| Crystal | System | Method | Remark | EB(Ga 2p3/2) (adsorbate-free surface E_vac = 0, calibrated to one experimental line) [eV] |
|---|---|---|---|---|
| amorphous InGaZnO4 with 6.9 OH per nm² | surface Ga atom (bonded to 4 O, and to N of the adsorbate; 1.0 Å below the adsorbate-free surface's top heavy atom) beside the adsorbed product of the step O-Hf(NMe2)3* + H2O → O-Hf(NMe2)2(OH)* + HNMe2 (earlier: Hf(NMe2)4 binds at O-H and loses NMe2 as HNMe2), coverage 0.86 per nm² | HSE06 ΔSCF on r²SCAN+rVV10 geometries | its lab check passed, but had no case like this; one small patch, and a learned potential made the glass; the surface is metastable, as it has a lower form; its calibration, in a metal, may not carry over; the product may have lower forms | 1121.97 |
| OH-covered β-Ga₂O₃(010) (terminal hydroxyl density 5.8 nm⁻², bridging hydroxyl density 5.8 nm⁻²) | Ga atom (in C4H10Ga; bonded to 2 C, and to 2 O of the surface) of the adsorbed product of the step O-H* + GaEt3 → O-GaEt2* + C2H6, coverage 0.73 per nm² | r²SCAN ΔSCF on r²SCAN+rVV10 geometries | its lab check passed, but had no case like this; its calibration, in a metal, may not carry over; the product may have lower forms | 1122.01 |
| hydroxylated (0001) surface of wurtzite ZnO with 5.6 bridging OH groups per nm² | Ga atom (in C2H7GaNO; bonded to O and N, and to 2 O of the surface) of the adsorbed product of the step O-Ga(NMe2)2* + H2O → O-Ga(NMe2)(OH)* + HNMe2 (earlier: Ga(NMe2)3 monomer binds at O-H and loses NMe2 as HNMe2), coverage 0.92 per nm² | HSE06 ΔSCF on r²SCAN+rVV10 geometries | its lab check passed, but had no case like this; the slab has an unscreened polarization field; the slab's own field lowers the top's lines by roughly 0.2 eV against the substrate's; its calibration, in a metal, may not carry over; the product may have lower forms | 1119.91 |
| hydroxylated α-cristobalite SiO₂(101) (single silanols, 4.9 OH/nm²) | Ga atom (in C4H10GaO3; bonded to O and C, and to 2 O of the surface) of the adsorbed product of the step O-GaEt2* + O3 → O-GaEt(OOOEt)* (earlier: GaEt3 binds at O-H and loses Et as C2H6), coverage 0.61 per nm² | r²SCAN ΔSCF on r²SCAN+rVV10 geometries | its lab check passed, but had no case like this; its calibration, in a metal, may not carry over; the product may have lower forms | 1123.35 |